Calculated properties

With vdW-DF-C09, we obtain for a V_{Ta}^{0} center in TaTi2ZrGe2 in P4mm, #99 (relative to the pure elements, supercell of 24 atoms) (remark: doubtful: it includes the strain energy of another functional's geometry) an E_form of 2.92 eV.

Calculations on a Zn_{Au}^{0} center (12-fold site) in Zn3Au9La in P-1, #2 (relative to the pure elements, supercell of 26 atoms) with SG4 (remark: doubtful: it includes the strain energy of another functional's geometry) yield an E_form of 0.01 eV.

With MACE-MPA-0 (machine-learned potential), we obtain for a neutral Te vacancy (4-fold site) in Hf2Sn2S5Te3 in Cm (36-atom cell, from the pure elements) an E_form of 0.42 eV.

Calculations on a neutral Ag vacancy (site 2 of 2) in PdAuAg6 in P-6m2 (24-atom cell, from the pure elements) with AM05 (remark: doubtful: it includes the strain energy of another functional's geometry) yield an E_form of 1.42 eV.